| Formula | Space group | Theory | Maximum atom-resolved spin moment [μ_B] |
|---|---|---|---|
| orthorhombic AgKO₃V | No. 63 | PBE+U | 1.070 |